Simulation summary

Q: What does r²SCAN give for the (1 0 0) face of tetragonal Cs₂CuAuI₆ (I4/mmm) (8.1 Å film)?
A: The ionization potential is 6.09 eV.

Q: What does r2SCAN+SOC give for the (010) surface of Ba2CN2I2 (C2/m) (9.5 Å film)?
A: The ionization potential is 5.04 eV.

Q: What does GGA-PBEsol give for the (010) surface of NdO2 (C2/m) (8.0 Å film)?
A: The ionization potential is 2.85 eV.

Task: estimate the r²SCAN result for the (1 1 0) face of cubic magnesium dioxide (Pa3̄) (6.8 Å film).
Answer: ionization potential 5.47 eV

Q: What does r2SCAN+rVV10 give for the (1 0 0) face of orthorhombic ordered GaP₀.₄As₀.₂Sb₀.₄ (Imm2) (8.1 Å film)?
A: The ionization potential is 4.84 eV.

Q: What does r²SCAN give for the (1 0 0) face of tetragonal ordered ZnS₀.₈Se₀.₂ (I4̄m2) (7.7 Å film)?
A: The ionization potential is 6.14 eV.

Task: estimate the GGA-PBEsol result for the (0 0 1) face of monoclinic ScSbO₄ (P2₁/c) (5.3 Å film).
Answer: ionization potential 6.95 eV

Q: What does r²SCAN give for the (112̄0) face of trigonal CsInBiH (P3m1) (4.8 Å film)?
A: The ionization potential is 3.86 eV.

Q: What does rev-vdW-DF2 give for a two-dimensional (2D) nanosheet of Ag₂WSe₄?
A: The ionization potential is 5.25 eV.

Task: estimate the EV93 result for the (0 1 0) face of orthorhombic GaAl₂As₂Sb (Imm2) (12.4 Å film).
Answer: ionization potential 4.47 eV

Q: What does DFT-LDA give for a sheet of Sc2Se3 (R-3m) (3 layers)?
A: The ionization potential is 6.42 eV.

Task: estimate the r²SCAN result for the (001) surface of SrSeO4 (I41/a) (12.1 Å film).
Answer: ionization potential 7.52 eV

Q: What does GGA-PBEsol give for the (11-20) surface of MgCuP (P63mc) (11.8 Å film)?
A: The ionization potential is 3.78 eV.

Q: What does r2SCAN+D4 give for the (110) surface of Mg2SeTe (I-42d) (17.5 Å film)?
A: The ionization potential is 6.19 eV.

Q: What does r2SCAN+rVV10 give for a sheet of MgWO4 (C2/c) (1 layer)?
A: The ionization potential is 8.71 eV.

Task: estimate the GGA-PBEsol result for a (010)-oriented slab of Ge₃O₄ (about 12 Å thick).
Answer: ionization potential 5.85 eV

Q: What does revTPSS give for a sheet of MgSnSi2O6 (remark: doubtful)?
A: The ionization potential is 4.54 eV.

Q: What does GGA-PBEsol give for a two-dimensional (2D) nanosheet of indium(II) telluride?
A: The ionization potential is 5.45 eV.

Q: What does HSE06+D3 give for a two-dimensional (2D) nanosheet of monoclinic AlBiSe (P2₁/m) (2 layers)?
A: The ionization potential is 4.63 eV.

Task: estimate the DFT-LDA result for the (112̄0) face of rhombohedral calcium metagermanate (R3̄) (10.3 Å film).
Answer: ionization potential 6.24 eV

Task: estimate the r²SCAN result for the (11-20) surface of KPF6 (R-3) (14.6 Å film).
Answer: ionization potential 9.69 eV

Q: What does GGA-PBEsol give for the (0 1 0) face of monoclinic Mg₂ZnTe₃ (Cc) (6.7 Å film)?
A: The ionization potential is 5.67 eV.

Q: What does HSE give for the (112̄0) face of trigonal ordered Hg₀.₅Zn₀.₅Se₀.₂₅Te₀.₇₅ (P3m1) (8.7 Å film)?
A: The ionization potential is 5.78 eV.

Task: estimate the GGA-PBEsol result for a two-dimensional (2D) nanosheet of ordered W₀.₂Mo₀.₈S₀.₈Se₁.₂ (remark: doubtful).
Answer: ionization potential 5.66 eV